First-principles data

## SnAl2Ga3La3O14 [P321]
r²SCAN results
average volume per atom: 13 A^3/atom

## Cd4OS3 [Pmn21]
HSE06+D3 results
computed band gap: 1.8 eV